Y$_{3}$As$_{2}$Se (space group Immm) / r²SCAN / compression modulus 83 GPa
BaCaGa4 (space group P6/mmm) / r²SCAN / compression modulus 45 GPa
ZnIn$_{6}$SbO$_{12}$ (space group R$\bar{3}$) / r²SCAN / compression modulus 154 GPa
Cu7Ge (space group Pmn21) / r²SCAN / compression modulus 156 GPa